Simulation summary

crystal, space group, system, functional, remark, result
Au₂MgScSi₂(112̄0) surface, "P6̄m2, hexagonal", film thickness 8.4 Å, r²SCAN+SOC, -, "near-Fermi-level density of states (DOS, window half-width ≈ 0.2 eV) 0.390 states/eV per atom"
PtRhV₆, "Pm3̄, cubic", -, DFT-LDA, -, "near-Fermi-level density of states (DOS, window half-width ≈ 0.4 eV) 1.155 states/eV per atom"
Ba₅In₄Mg₄, "P1̄, triclinic", -, hybrid DFT (HSE06), -, "near-Fermi-level density of states (DOS, window half-width ≈ 0.4 eV) 0.699 states/eV per atom"
Sr2TaN3, C2/c, "As substituting for N (site 1 of 4), 1 in 12", hybrid DFT (HSE06), -, energy of substitution 1.4 eV
AuO(110) surface, "I4₁/a, tetragonal", film thickness 7.2 Å, DFT (r2SCAN), -, electron affinity χ 6.2 eV
yttrium orthovanadate, "I4₁/amd, tetragonal", "Sc-on-Y substitution, 1 out of 6", DFT (PBEsol), -, energy of substitution 1.1 eV
AuLaSi₃Y, "Fmmm, orthorhombic", "Ca-on-La substitution, 1 out of 4", AM05, -, "near-Fermi-level density of states (DOS, window half-width ≈ 0.4 eV) 0.360 states/eV per atom"
CuOSY, "P4/nmm, tetragonal", -, hybrid DFT (HSE06), -, unit-cell parameter a 3.813 Å; lattice parameter c 8.392 Å; crystallographic density Dx 5.457 g/cc; mean distance to the closest neighbouring atom 2.313 Å; mean S–neighbor distance (4 nearest neighbors) 2.411 Å
SrPdRuGe2, I-4m2, "(100) surface, 6.3 Å film", DFT (PBEsol), -, theoretical band gap 0.0 eV
BiCsN, "C2/m, monoclinic", "C-on-N substitution, 1 out of 8", DFT (r2SCAN), -, "near-Fermi-level density of states (DOS, window half-width ≈ 0.4 eV) 0.491 states/eV per atom"
AsGa₈P₆Sb, "Amm2, orthorhombic", "neutral antisite Ga on the P sublattice (site 3 of 3), 32 atoms per supercell", hybrid DFT (HSE06), doubtful, theoretical maximum gap around the Fermi energy 0.269 eV
Co3Si, Fm-3m, "neutral Si vacancy, 32-atom cell", r²SCAN-L, -, "near-Fermi-level density of states (DOS, window half-width ≈ 0.4 eV) 0.865 states/eV per atom; spin polarization near EF -50.51 %; total spin moment per cell 31.76 Bohr magnetons; largest single-site spin moment (m_max) 1.643 Bohr magnetons"
CrRbSe₂, "R3̄m, rhombohedral", -, PET-OMat-S (machine-learned potential), -, E_f -0.8 eV/atom
Cu2NbVO6, R3, -, AM05, doubtful: it includes the strain energy of another functional's geometry, mixing energy relative to CuVO₃ and CuNbO₃ in the R3̄ structure 3.369 meV/atom
Ba₃BiSn₈, "P3m1, trigonal", "Pb-on-Sn substitution (next to 6 Sn), 12.5% Pb-doped", HISS, -, "near-Fermi-level density of states (DOS, window half-width ≈ 0.4 eV) 0.411 states/eV per atom"
Rh₄Sc₄Y₅(110) surface, "I4/m, tetragonal", film thickness 8.3 Å, hybrid DFT (HSE06), -, theoretical band gap 0.0 eV
V4Pd, Fmmm, -, MEAM (force field), -, Voigt–Reuss–Hill shear modulus 49.18 GPa; Young's modulus (Voigt–Reuss–Hill average) 134.6 GPa; Poisson's ratio νH in the Hill approximation 0.368; longitudinal sound velocity vl (polycrystalline) 5.680 km s⁻¹; vt (polycrystal) 2.596 km s⁻¹; Debye temperature derived from elastic moduli 360.5 K
Cu₂GeHgSe₂Te₂, "C2, monoclinic", "Cd-on-Hg substitution, 1 out of 4", DFT (r2SCAN), -, unit-cell parameter a 12.91 Å; lattice constant b 5.994 Å; lattice parameter c 5.980 Å; avg. dopant–NN distance (4 neighbors) 2.754 Å; relative change in volume per atom -0.086 %
MgCu5, C2/m, "(110) surface, 10.0 Å film", WC, -, "near-Fermi-level density of states (DOS, window half-width ≈ 0.2 eV) 0.336 states/eV per atom"
Pt9Cu2Ga, P4/mmm, "neutral Pt vacancy (site 1 of 4), 48-atom cell", DFT (r2SCAN), -, mean outward NN displacement Δr around the defect -0.075 Å; largest displacement of a host atom 0.079 Å
ordered Sn₀.₅Si₀.₅O₂, "Cmmm, orthorhombic", "neutral F at an interstitial site, 24 atoms per supercell", hybrid DFT (HSE06), -, theoretical maximum gap around the Fermi energy 3.241 eV; theoretical energy gap between occupied and unoccupied states 3.241 eV; total spin moment per cell 1 Bohr magnetons; largest single-site spin moment (m_max) 0.695 Bohr magnetons
Al₂As₃B, "Imm2, orthorhombic", "neutral interstitial B, 30-atom supercell, elemental reference states", r²SCAN+D3(BJ), doubtful: it includes the strain energy of another functional's geometry, formation energy E_f 2.2 eV
CdHg2ZnS4, I-42m, -, DFT (r2SCAN), -, cell volume per atom 24 Å³/atom
Fe₅Pd₄Pt, "P4/mmm, tetragonal", -, DFT (PBEsol), -, elastic tensor component C13 151.4 GPa; elastic tensor component C33 307.1 GPa; elastic tensor component C44 120.1 GPa; largest single-site spin moment (m_max) 2.959 Bohr magnetons; Poisson's ratio νH in the Hill approximation 0.295; longitudinal sound velocity vl (polycrystalline) 5.413 km s⁻¹